When the P21/c monoclinic phase of Hf0.5Zr0.5O2 with Ga dopants at 12.5% of cation sites and charge-neutralizing O vacancies at 3.12% of sites (zero pressure, one Hf14Zr14Ga4O62 SQS) is calculated with r²SCAN (remark: not checked against measurements), the energy relative to the polar Pca21 phase is -49.6 meV per formula unit.

When lanthanum-doped wurtzite Zn0.67Mg0.33O (12.5% of the cation sites) with 6.25% compensating cation vacancies (zero pressure, one Zn23Mg16La6O48 SQS) is calculated with HSE (remark: not checked against measurements), the electromechanical coupling kt² is 7.8 %.

We ran binary-encounter-Bethe (BEB) theory on Hartree-Fock orbitals with an ωB97M-V threshold on gaseous AgCl(C2H4) (name: chloro(ethylene)silver) (remark: not checked against measurements; Hartree-Fock's electronic state may differ from DFT's) and found that its electron-impact ionization rate coefficient (Maxwellian electrons, kT = 2 eV) is 4.9e-16 m³/s, its electron-impact ionization rate coefficient (Maxwellian electrons, kT = 3 eV) is 3.5e-15 m³/s, its electron-impact ionization rate coefficient (Maxwellian electrons, kT = 5 eV) is 2e-14 m³/s and its electron-impact ionization rate coefficient (Maxwellian electrons, kT = 10 eV) is 9.7e-14 m³/s.

When an isolated Zr⁰–Tl⁰ atom pair (lowest state found, impact parameter b = 0, vs. Ecm) is calculated with scalar-relativistic MP2 (remark: not checked against measurements; lacks spin-orbit coupling, which matters here), the distance of closest approach (at 10 eV) is 1.836 Å, the distance of closest approach (at 30 eV) is 1.558 Å and the distance of closest approach (at 100 eV) is 1.245 Å.

When a pair of scandium atoms replacing aluminum at the 180-degree domain wall on (10-10) in wurtzite AlN (zigzag IDB* with a defect of charge 0 per 185 Å² of wall, located at (0.333, 0.667, 0) and (-0.667, -0.333, 0) in non-polar parent coordinates) is calculated with r2SCAN on r2SCAN+rVV10 geometries (remark: not checked against measurements), the binding energy to the wall (positive if they attract) is 0.068 eV and the size of its energy difference between the two domains is 0.000 eV.

We ran r2SCAN on HSE06 geometries on a vacancy of O in HfO2 [Pca21] (charge -1, spin 1/2, on the O site with 4 Hf at a mean 2.18 Å, about C1 symmetry, nucleus: O with 3 Hf at 2.04 to 2.13 Å, 4.41 Å from the atom with the most spin) (remark: the electron may be partly the host's own; in a test radical the isotropic part was over 25% off the all-electron value) and found that its isotropic ¹⁷O hyperfine coupling a is -7.83 MHz and its axial ¹⁷O hyperfine coupling b (A∥ = a + 2b) is -1.95 MHz.

When polar o-HfO2 with 6.25% of the cations replaced by Y and 1.56% of the O sites left vacant as compensation ((001) film, -3% biaxial strain, Hf30Y2O63 SQS cell, single domain, axis 1 = long axis, axis 3 ∥ P (fluorite reference)) is calculated with r2SCAN+rVV10 (remark: not checked against measurements), the piezoelectric constant e31 is -0.47 C/m², the piezoelectric constant e32 is -1.61 C/m², the piezoelectric constant e15 is 0.08 C/m² and the piezoelectric constant e24 is 0.81 C/m².

When an O vacancy with added H near the interface of SiO2 on 4H-SiC(11-20) (a-SiO2 side of interface 1, d = 0.6 Å) is calculated with HISS (remark: one site in one model; shallow levels aren't counted; the passivant doesn't stay bonded at the defect), the stable charge with the Fermi level at the VBM of 4H-SiC is 1 e and the stable charge with the Fermi level at the CBM of 4H-SiC is -1 e.

We ran B3LYP-D4/C-PCM on the intermediate in the aqueous cleavage of the Si-C bond of Si(CH2SiH3)(OH)2-CH2SiH3 (a cluster model of SiC or SiCO) by F⁻ (3 further explicit waters, etchant at 1 mol/L, associative path; at this point: adduct) and found that its Si-C distance (bond to the leaving group) is 1.888 Å, its Si-F distance (new bond) is 1.866 Å and its angle between the new bond and the bond to the leaving group is 88 degrees.

When Si on Ga's site next to a vacancy of Zn in InGaZnO4 [P2/m] (Ga and Zn ordered in rows, charge 0, spin 1/2, about C1 symmetry, nucleus: In with 6 O at 2.10 to 2.28 Å, 4.59 Å from the atom with the most spin) is calculated with r2SCAN on HSE06 geometries (remark: this charge is never the stable one; the isotropic part lacks core polarization), the isotropic ¹¹⁵In hyperfine coupling a is -29.9 MHz and the axial ¹¹⁵In hyperfine coupling b (A∥ = a + 2b) is 0.78 MHz.

We ran LAK + Boltzmann transport with a constant mean free path on Rh3LaSi2 [Imma, no. 74] (structure optimized with r2SCAN, axes chosen so that b > a > c) (remark: the same calculation in r2SCAN missed its lab check; so anisotropic that a polycrystal's value can lie far from the mean) and found that its ordinary weak-field Hall coefficient at 295 K (negative if electron-like) (field along a) is 6.66 ×10⁻¹⁰ m³/C, its ordinary weak-field Hall coefficient at 295 K (negative if electron-like) (field along b) is 28.8 ×10⁻¹⁰ m³/C, its ordinary weak-field Hall coefficient at 295 K (negative if electron-like) (field along c) is 29.0 ×10⁻¹⁰ m³/C and its ordinary weak-field Hall coefficient at 295 K (negative if electron-like) (averaged over directions) is 21.5 ×10⁻¹⁰ m³/C.

When an N atom (bonded to H and 2 C, and to W of the surface) of intact adsorbed pyrrole on bare W(110) (coverage 0.88 per nm²) is calculated with RPBE ΔSCF on r2SCAN+rVV10 geometries (remark: not checked against measurements), the core-level N 1s binding-energy shift (relative to N bonded to H and 2 C in gaseous pyrrole, after adding the adsorbate-free surface's work function) is -1.52 eV.